With SevenNet-0 (machine-learned potential), we obtain for Ta₈Nb₂Pd [C2/m] ([010] axis strained uniaxially by +1.6%) a strain energy of 0.883 meV per atom and a uniaxial stress σ (positive in tension) of 0.956 GPa.